Calculated properties

We ran DD-PBE0 on HSE06 geometries on the point defect V_Si in Si (charge -1, spin 1/2, about C2v symmetry, nucleus: Si with 4 Si at 2.36 to 2.37 Å, 6.12 Å from the atom with the most spin, mean of 2 alike) (remark: not the lowest state that a search found; the ground state is unsure; the isotropic part lacks core polarization) and found that its ²⁹Si isotropic hyperfine coupling constant is -9.60 MHz and its anisotropic HF interaction constant b for ²⁹Si (defined by A∥ = a + 2b) is -1.79 MHz.